r²SCAN predicts that rhombohedral KBa3RuO6 [R-3c] has a largest spin moment within a sphere of 1.58 μB, a mean spin splitting in the top 1 eV of filled states of 0.011 eV, a mean spin splitting in the bottom 1 eV of empty states of 0.004 eV and a best other order less best altermagnet of 4.3 meV per magnetic atom.
r²SCAN predicts that hexagonal CoIr2 [P-62m] has a largest spin moment within a sphere of 1.99 μB.
r2SCAN+U gives triclinic Ba3Ti3O8 [P-1] a largest spin moment within a sphere of 0.64 μB.
r²SCAN gives monoclinic V5Zn2Ga2 [C2/m] a largest spin moment within a sphere of 1.40 μB.